First-principles data

Q: What does GGA-PBEsol give for Ti4AgCu3 in Amm2, #38 (+1% biaxial strain in the (001) plane)?
A: The lattice constant a is 3.142 Å, the lattice constant b is 6.314 Å, the lattice constant c is 11.77 Å, the density is 6.967 g/cm³, the mean distance to the nearest neighbour is 2.604 Å and the shortest distance from Ag to its first shell of neighbours is 2.672 Å.

Task: estimate the GGA-PBEsol result for Cs3ZnCl5 in I4/mcm, #140 (-1.5% uniaxial strain along [110]).
Answer: mean transverse strain 0.374 %

Task: estimate the GGA-PBEsol result for Cs2S3 in Cmc21, #36 (+1% biaxial strain in the (010) plane).
Answer: longest distance from S to its first shell of neighbours 2.090 Å and strain normal to the (010) plane -1.095 %

Q: What does GGA-PBEsol give for an ultrathin sheet of Au2Te2Se?
A: The mean distance to the nearest neighbour is 2.716 Å, the height between the outermost atoms is 6.290 Å, the lattice constant a is 3.865 Å and the mean distance from the Au site to its 6 nearest neighbours is 2.730 Å.